[scalar-relativistic PBE0] an isolated pair of neutral Cu and Se atoms, lowest electronic state found, relative to the separate atoms (remark: not checked against measurements): two-body interaction energy at 1.2 Å separation = 36.38 eV, two-body interaction energy at 1.3 Å separation = 21.80 eV, two-body interaction energy at 1.4 Å separation = 12.54 eV, two-body interaction energy at 1.5 Å separation = 6.593 eV, two-body interaction energy at 1.6 Å separation = 2.781 eV, two-body interaction energy at 1.8 Å separation = -1.100 eV
[RPBE//rev-vdW-DF2] AlHBr2(ads) → AlBr2(ads) + H(ads) on Al3Sc(111) with mixed Al/Sc termination (remark: this method puts whole depositions too far uphill): reaction energy with each species adsorbed separately = -0.41 eV
[LAK on r2SCAN geometries] a-InGaZnO (In:Ga:Zn = 1:2:1), Zn atom (bonded to 3 O and 1 H; to 4 O without the defect; 1.92 Å from the defect) at an O vacancy holding two H (charge 0; as two H on metals; the missing O was bonded to 1 In, 2 Ga and 1 Zn; nearest metals Zn at 1.9 Å, Ga at 2.0 Å, In at 2.2 Å, Ga at 3.0 Å and Ga at 3.2 Å) (remark: such values missed their lab check; a learned potential made the glass; includes a lasting rearrangement of the glass): ⁶⁷Zn C_Q = 30.2 MHz
[ωB97M-V/SMD//B3LYP-D4] oxidation of the Ge–H bond in GeF3-H by HO2⁻ in water, 3 additional explicit water molecules, 1 M etchant, stepwise oxidation (remark: this method missed its lab check; no saddle was found, so a constrained structure stands in for it): electronic energy of TS1 (Ge–O bond formation) relative to the isolated reactants = -12.3 kJ mol⁻¹